First-principles data

r²SCAN predicts that CrAgO3F (C2/m, no. 12) has a field gradient Vzz (F) of 10.2 ×10²¹ V/m² and a field gradient's asymmetry (F) of 0.07. r²SCAN predicts that CsP2IO8 (C2/m, no. 12) has a field gradient Vzz (I) of -14.2 ×10²¹ V/m², a field gradient's asymmetry (I) of 0.13, a quadrupole coupling size (I) of 236 MHz and a highest NQR line (I) of 70.6 MHz. r2SCAN+rVV10 gives Sn5SbSe7 (Cmcm, no. 63) a field gradient Vzz (Sb) of -7.84 ×10²¹ V/m², a field gradient's asymmetry (Sb) of 0.01, a quadrupole coupling size (Sb) of 103 MHz and a highest NQR line (Sb) of 30.9 MHz. r²SCAN gives IrTcCaSi2 (I-4m2, no. 119) a field gradient Vzz (Ca) of -3.47 ×10²¹ V/m², a field gradient's asymmetry (Ca) of 0.00, a quadrupole coupling size (Ca) of 3.42 MHz, a highest NQR line (Ca) of 0.733 MHz, a field gradient Vzz (Tc) of 10.1 ×10²¹ V/m² and a field gradient's asymmetry (Tc) of 0.00. r²SCAN predicts that CoYSi3 (I4mm, no. 107) has a field gradient Vzz (Y) of 2.18 ×10²¹ V/m², a field gradient's asymmetry (Y) of 0.00, a field gradient Vzz (Co) of -1.58 ×10²¹ V/m², a field gradient's asymmetry (Co) of 0.00, a quadrupole coupling size (Co) of 16.0 MHz and a highest NQR line (Co) of 3.43 MHz. r²SCAN gives CoMg2NaH8 (P-3m1, no. 164) a field gradient Vzz (Na) of 0.77 ×10²¹ V/m², a field gradient's asymmetry (Na) of 0.00, a quadrupole coupling size (Na) of 1.92 MHz, a highest NQR line (Na) of 0.962 MHz, a field gradient Vzz (Mg) of -1.85 ×10²¹ V/m² and a field gradient's asymmetry (Mg) of 0.00. r²SCAN gives V3Ta2P2 (C2/m, no. 12) a field gradient Vzz (Ta) of 13.4 ×10²¹ V/m², a field gradient's asymmetry (Ta) of 0.86, a quadrupole coupling size (Ta) of 1029 MHz, a highest NQR line (Ta) of 203 MHz, a field gradient Vzz (P) of 2.54 ×10²¹ V/m² and a field gradient's asymmetry (P) of 0.48. r2SCAN+U predicts that Fe3WP6O24 (R3, no. 146) has a field gradient Vzz (W) of 1.30 ×10²¹ V/m² and a field gradient's asymmetry (W) of 0.00. r²SCAN predicts that PdNi3Zr2HfAs4 (Pm, no. 6) has a field gradient Vzz (Hf) of -7.25 ×10²¹ V/m², a field gradient's asymmetry (Hf) of 0.83, a quadrupole coupling size (Hf) of 590 MHz and a highest NQR line (Hf) of 117 MHz. r²SCAN predicts that ZnIr2Nb (I4/mmm, no. 139) has a field gradient Vzz (Nb) of -1.92 ×10²¹ V/m², a field gradient's asymmetry (Nb) of 0.00, a quadrupole coupling size (Nb) of 14.8 MHz, a highest NQR line (Nb) of 2.47 MHz, a field gradient Vzz (Zn) of 0.05 ×10²¹ V/m² and a field gradient's asymmetry (Zn) of 0.00. r²SCAN predicts that GaCuIrSr (R3m, no. 160) has a field gradient Vzz (Sr) of -9.42 ×10²¹ V/m², a field gradient's asymmetry (Sr) of 0.00, a quadrupole coupling size (Sr) of 69.5 MHz, a highest NQR line (Sr) of 11.6 MHz, a field gradient Vzz (Cu) of 6.45 ×10²¹ V/m² and a field gradient's asymmetry (Cu) of 0.00. r²SCAN predicts that Au4Sr2Ge3Sb (P-4m2, no. 115) has a field gradient Vzz (Sr) of 1.58 ×10²¹ V/m², a field gradient's asymmetry (Sr) of 0.27, a quadrupole coupling size (Sr) of 11.6 MHz, a highest NQR line (Sr) of 1.93 MHz, a field gradient Vzz (Sb) of -10.6 ×10²¹ V/m² and a field gradient's asymmetry (Sb) of 0.00. r²SCAN predicts that Y2MnPt4Ga3 (P-4m2) has a field gradient Vzz (Y) of 4.63 ×10²¹ V/m², a field gradient's asymmetry (Y) of 0.30, a field gradient Vzz (Mn) of -1.83 ×10²¹ V/m², a field gradient's asymmetry (Mn) of 0.00, a quadrupole coupling size (Mn) of 14.6 MHz and a highest NQR line (Mn) of 4.37 MHz. r2SCAN+rVV10 predicts that C4H5N3BrCl (P-1, no. 2) has a field gradient Vzz (Br) of 81.8 ×10²¹ V/m², a field gradient's asymmetry (Br) of 0.04, a quadrupole coupling size (Br) of 610 MHz, a highest NQR line (Br) of 305 MHz, a field gradient Vzz (Cl) of 2.49 ×10²¹ V/m² and a field gradient's asymmetry (Cl) of 0.95. r²SCAN gives SrCaF4 (I41/amd) a field gradient Vzz (Sr) of 1.32 ×10²¹ V/m², a field gradient's asymmetry (Sr) of 0.00, a quadrupole coupling size (Sr) of 9.76 MHz, a highest NQR line (Sr) of 1.63 MHz, a field gradient Vzz (Ca) of -0.33 ×10²¹ V/m² and a field gradient's asymmetry (Ca) of 0.00. r²SCAN predicts that V5TaC3 (C2/m, no. 12) has a field gradient Vzz (Ta) of 40.9 ×10²¹ V/m², a field gradient's asymmetry (Ta) of 0.93, a quadrupole coupling size (Ta) of 3135 MHz and a highest NQR line (Ta) of 609 MHz. r2SCAN+rVV10 gives AsTe (P-1, no. 2) a field gradient Vzz (As) of -12.2 ×10²¹ V/m², a field gradient's asymmetry (As) of 0.66, a quadrupole coupling size (As) of 91.8 MHz, a highest NQR line (As) of 49.1 MHz, a field gradient Vzz (Te) of -67.1 ×10²¹ V/m² and a field gradient's asymmetry (Te) of 0.26. r²SCAN gives Pd3NiTiZr2As4 (Pm, no. 6) a field gradient Vzz (Ti) of -2.37 ×10²¹ V/m², a field gradient's asymmetry (Ti) of 0.47, a quadrupole coupling size (Ti) of 14.1 MHz, a highest NQR line (Ti) of 2.96 MHz, a field gradient Vzz (Ni) of -1.76 ×10²¹ V/m² and a field gradient's asymmetry (Ni) of 0.50. r²SCAN predicts that Tb4RhCd (F-43m) has a field gradient Vzz (Rh) of 11.4 ×10²¹ V/m², a field gradient's asymmetry (Rh) of 0.00, a field gradient Vzz (Cd) of 1.92 ×10²¹ V/m² and a field gradient's asymmetry (Cd) of 0.00. r2SCAN+rVV10 predicts that Sn5Se4S (I4/mmm) has a field gradient Vzz (S) of 0.61 ×10²¹ V/m², a field gradient's asymmetry (S) of 0.00, a quadrupole coupling size (S) of 1.02 MHz and a highest NQR line (S) of 0.509 MHz. r²SCAN predicts that Na4SrSi3O9 (R32) has a field gradient Vzz (Sr) of -3.36 ×10²¹ V/m², a field gradient's asymmetry (Sr) of 0.00, a quadrupole coupling size (Sr) of 24.8 MHz, a highest NQR line (Sr) of 4.13 MHz, a field gradient Vzz (Si) of -5.57 ×10²¹ V/m² and a field gradient's asymmetry (Si) of 0.55. r2SCAN+rVV10 predicts that PbCaI4 (C2/m, no. 12) has a field gradient Vzz (Ca) of 0.175 ×10²¹ V/m², a field gradient's asymmetry (Ca) of 0.34, a quadrupole coupling size (Ca) of 0.173 MHz, a highest NQR line (Ca) of 0.037 MHz, a field gradient Vzz (Pb) of 2.00 ×10²¹ V/m² and a field gradient's asymmetry (Pb) of 0.17. r2SCAN+rVV10 gives Mg4CsSbAs2 (P4/mmm, no. 123) a field gradient Vzz (Cs) of 0.12 ×10²¹ V/m², a field gradient's asymmetry (Cs) of 0.00, a quadrupole coupling size (Cs) of 0.0099 MHz, a highest NQR line (Cs) of 0.0021 MHz, a field gradient Vzz (Mg) of -2.01 ×10²¹ V/m² and a field gradient's asymmetry (Mg) of 0.25. r2SCAN+rVV10 gives ReSbOF9 (P2_1/c, no. 14) a field gradient Vzz (Re) of 47.9 ×10²¹ V/m², a field gradient's asymmetry (Re) of 0.86, a quadrupole coupling size (Re) of 2246 MHz, a highest NQR line (Re) of 608 MHz, a field gradient Vzz (Sb) of -12.7 ×10²¹ V/m² and a field gradient's asymmetry (Sb) of 0.86. r²SCAN predicts that YPt4Ge12 (Im-3) has a field gradient Vzz (Y) of 0.00 ×10²¹ V/m², a field gradient Vzz (Ge) of 4.37 ×10²¹ V/m², a field gradient's asymmetry (Ge) of 0.44, a quadrupole coupling size (Ge) of 20.7 MHz and a highest NQR line (Ge) of 3.40 MHz. r2SCAN+rVV10 gives C6H13Cl2NO2PtS (P-1, no. 2) a field gradient Vzz (N) of 8.63 ×10²¹ V/m², a field gradient's asymmetry (N) of 0.49, a quadrupole coupling size (N) of 4.27 MHz, a highest NQR line (N) of 3.73 MHz, a field gradient Vzz (S) of -8.72 ×10²¹ V/m² and a field gradient's asymmetry (S) of 0.70. r2SCAN+U predicts that CoAsO2Cl (P2_1/m, no. 11) has a field gradient Vzz (Co) of 6.78 ×10²¹ V/m², a field gradient's asymmetry (Co) of 0.35, a quadrupole coupling size (Co) of 68.9 MHz, a highest NQR line (Co) of 14.6 MHz, a field gradient Vzz (As) of -24.4 ×10²¹ V/m² and a field gradient's asymmetry (As) of 0.45. r²SCAN gives orthorhombic VBaS3 (Cmc2_1, no. 36) a field gradient Vzz (Ba) of 4.14 ×10²¹ V/m², a field gradient's asymmetry (Ba) of 0.93, a quadrupole coupling size (Ba) of 23.6 MHz, a highest NQR line (Ba) of 13.4 MHz, a field gradient Vzz (V) of 9.00 ×10²¹ V/m² and a field gradient's asymmetry (V) of 0.06. r2SCAN+rVV10 gives NiTaRb2Se4 (Fddd, no. 70) a field gradient Vzz (Se) of 9.24 ×10²¹ V/m² and a field gradient's asymmetry (Se) of 0.18. r2SCAN+U predicts that NiMnSbO6 (P-31c) has a field gradient Vzz (O) of -6.50 ×10²¹ V/m², a field gradient's asymmetry (O) of 0.32, a quadrupole coupling size (O) of 4.02 MHz and a highest NQR line (O) of 1.18 MHz. r²SCAN gives KCaBe2B2O6F (P-31c, no. 163) a field gradient Vzz (B) of 2.64 ×10²¹ V/m², a field gradient's asymmetry (B) of 0.00, a quadrupole coupling size (B) of 2.59 MHz, a highest NQR line (B) of 1.30 MHz, a field gradient Vzz (O) of 6.45 ×10²¹ V/m² and a field gradient's asymmetry (O) of 0.90. r²SCAN predicts that Zn2SrNa2O4 (C2/m, no. 12) has a field gradient Vzz (Na) of 2.00 ×10²¹ V/m², a field gradient's asymmetry (Na) of 0.24, a quadrupole coupling size (Na) of 5.04 MHz, a highest NQR line (Na) of 2.54 MHz, a field gradient Vzz (Sr) of -8.13 ×10²¹ V/m² and a field gradient's asymmetry (Sr) of 0.67.